Calculated properties

At the vdW-DF2 level, Ni2Pd2Sn3 in Amm2 (remark: doubtful: it relaxed to a cell whose proportions differ from the given one's by over 8%) shows a formation energy of -0.09 eV/atom.
At the DFT (r2SCAN) level, NbMo2O6 (niobium molybdenum oxide) in P42/mnm, tetragonal shows a formation energy of -2.33 eV/atom.
According to DFT (r2SCAN), CsGaBr6 (cesium gallium bromide) in P1, triclinic has a formation energy of -1.20 eV/atom.
At the PET-OMat-S (machine-learned potential) level, Zr2MoGe6 in C222 shows a formation energy of -0.40 eV/atom.
At the GAM level, Sn3VS3Se5 in P3m1 (remark: doubtful: it includes the strain energy of another functional's geometry) shows a formation energy of 0.07 eV/atom.
According to hybrid DFT (HSE06), PdCo2PtGe2 in P3m1 has a formation energy of -0.05 eV/atom.
According to hybrid DFT (HSE06), Ti2Au4Cd3 in P-3m1 has a formation energy of -0.20 eV/atom.
According to PET-OMAD-S (machine-learned potential), intermetallic PtCd8 in I4/mmm, tetragonal has a formation energy of -0.08 eV/atom.
According to DFT (PBEsol), Ag2AsF5O in Imm2, orthorhombic has a formation energy of -1.44 eV/atom.
At the r2SCAN-L level, HgWF6 in R-3 (remark: doubtful: it includes the strain energy of another functional's geometry) shows a formation energy of -2.34 eV/atom.
At the OFR2 level, BCNb4Si2 in P312, trigonal (remark: doubtful: it includes the strain energy of another functional's geometry) shows a formation energy of -0.62 eV/atom.
According to DFT (PBEsol), CsOsBr6 (cesium osmium bromide) in R-3m, rhombohedral has a formation energy of -0.72 eV/atom.
At the DFT (r2SCAN) level, MoCo7 in P-6m2 (remark: doubtful) shows a formation energy of 0.14 eV/atom.
At the PET-OMat-S (machine-learned potential) level, Rb2CaMn2Te4 (rubidium calcium manganese telluride) in C2/m, monoclinic shows a formation energy of -0.85 eV/atom.
At the DFT (PBEsol) level, intermetallic Sc3Pd2Ag in P4/mmm, tetragonal shows a formation energy of -0.69 eV/atom.
According to PET-OMat-S (machine-learned potential), BCMn4 in P4/mbm, tetragonal has a formation energy of -0.18 eV/atom.